Ce2Ge3O9 in P-1 was studied in r2SCAN+U, where its net magnetization equals 0.14 Bohr magnetons per atom.

Within r²SCAN, intermetallic Ti$_3$Rh$_2$IrGa$_3$ in P$\bar{6}$2m, no. 189 is found to have a net magnetization of 0.00 Bohr magnetons per atom.

lithium plutonium sulfide (Li$_8$PuS$_6$) in R$\bar{3}$, no. 148 was studied in r²SCAN, where its net magnetization equals 0.27 Bohr magnetons per atom.

Within r²SCAN, intermetallic Fe$_6$Ni$_5$Pd in Cmmm, no. 65 is found to have a net magnetization of 1.75 Bohr magnetons per atom.